Ag3Cr2O8 (P21/c); DFT (r2SCAN); largest atomic moment: 0.36 μB; magnetisation: 0.00 T; lead of parallel spins over the best other order: -9 meV per magnetic atom